First-principles data

crystal & space group & theory & lowest optical phonon at the zone centre (negative if imaginary) [cm⁻¹] & mean electronic relative permittivity & long-wavelength refractive index (mean over directions) \\
\hline
Cd3 S5 Se1 Zn3 & P3m1 & r²SCAN & 27.06 & 5.636 & 2.374 \\